Calculated properties

Within r²SCAN on HSE06 geometries, substitutional S on the O site (SO) in alpha-aluminum(III) oxide (charge +1, spin 1/2, about C2 symmetry, nucleus: Al with 6 O at 1.84 to 2.06 Å, 4.74 Å from the atom with the most spin, mean of 2 alike) (remark: this charge is never the stable one; the isotropic part lacks core polarization) is found to have an isotropic component of the aluminum-27 hyperfine interaction of 3.07 MHz and a b(²⁷Al) = (A∥ − A_iso)/2 of 1.13 MHz.
the reaction Al(C2H5)3* → Al(C2H5)2* + C2H5* on Al/Sc-terminated Al3Sc(111) precovered with 2.5 (MeCp) per nm² (2.03 nm² cell) was studied in RPBE//rev-vdW-DF2 (remark: the layer rearranges into a higher form than its reference, and a lower one may exist; may include a further rebuilding of the surface; any barrier to entering the layer is left out), where its ETS relative to the gas-phase reactant equals 2.48 eV.
Within r²SCAN, Mg on Si's site next to Ti on Si's site in 4H-SiC (space group P63mc) (in its lowest form at each charge) (remark: not checked against measurements) is found to have a lowest principal value of the elastic dipole tensor for q = -2, EF = E_VBM (positive = expansive) of 14.1 eV, an elastic dipole tensor, middle principal component, q = -2, EF at VBM, positive if the defect expands the lattice of 19.3 eV and a largest principal value of the elastic dipole tensor in charge state -2 with the Fermi level at the VBM (positive for lattice expansion) of 22.9 eV.
Within r²SCAN ΔSCF on r²SCAN+rVV10 geometries, a C atom (in C4H10Al; bonded to 2 H, C and Al; one of 2 alike) of reacted AlEt3 (split into C4H10AlF (with F from the slab, on F) and C2H5 (on Si)) on Si(100)-(2×1), with one F on each dimer atom (coverage 0.85 per nm²) (remark: not checked against measurements; other products may be lower) is found to have a XPS chemical shift of C 1s with respect to C bound to 2 H, C and Al in gaseous triethylaluminium of -0.43 eV, an initial-state core-level binding-energy shift of C 1s relative to C bonded to 2 H, C and Al in TEAl gas of 0.81 eV and a final-state relaxation contribution to the C 1s XPS shift relative to C bonded to 2 H, C and Al in the gas-phase AlEt3 molecule of -1.24 eV.
Within r²SCAN, an extra Mo atom in amorphous SiO2 of low density (charge +1, mean over cells' lowest sites) (remark: this method missed its lab check; the glass is a bond-switching model) is found to have a first-neighbour distance of the Mo atom of 2.27 Å.
Within ωB97M-V/SMD//B3LYP-D4, the aqueous cleavage of the Si-O bond of Si(OH)3-OSiH3 (a cluster model of SiO2) by H3PO4 with H3O⁺ (3 further explicit waters, etchant at 1 mol/L, its parts already together, associative path) (remark: this method missed its lab check) is found to have an electronic energy ΔE of transition state 1 (2 hydrogen transfers and Si–O bond formation) referenced to the free reactants of -7.5 kJ mol⁻¹, an electronic energy change from the separated reactants to the first intermediate (adduct) of -29.2 kJ mol⁻¹, a TS2 electronic energy (H transfer, vs. free reactants) of -5.8 kJ mol⁻¹, a relative electronic energy of the second intermediate (adduct, separated reactants set to zero) of -12.8 kJ mol⁻¹ and an E_elec of the Si–O cleavage/H-transfer transition state TS3 relative to the sum of the isolated reactant energies of 4.3 kJ mol⁻¹.
Within PBEsol on HSE06 geometries, substitutional Mn on the Hf site (MnHf) in hafnium zirconate (space group Pc) (polar orthorhombic phase, Hf and Zr in alternate (001) planes, charge 0, spin 3/2, about C1 symmetry, nucleus: O with 1 Mn at 1.90 Å, 1 Hf at 2.07 Å and 1 Zr at 2.21 Å, 1.9 Å from the atom with the most spin) is found to have a ¹⁷O hyperfine coupling (Axx + Ayy + Azz)/3 of 0.15 MHz, a ¹⁷O anisotropic HFCC A_aniso (A∥ = A_iso + 2A_aniso) of 3.26 MHz, a ¹⁷O quadrupolar coupling constant CQ of -4.29 MHz and a net unpaired spin inside the atomic Voronoi polyhedron of 0.022 electrons.
Within ωB97M-V/SMD//B3LYP-D4, the second transition state in the aqueous cleavage of the Si-H bond of Si(SiH3)3-H (a cluster model of silicon) by HF (2 further explicit waters, etchant at 1 mol/L, associative path; at this point: Si-H breaks and 2 H transfers) is found to have a Wiberg bond order (WBO) of the silicon–hydrogen bond to the leaving group of 0.39, an IAO atomic charge at the Si centre of 0.52 e and an IAO charge q(H) of the leaving atom of -0.28 e.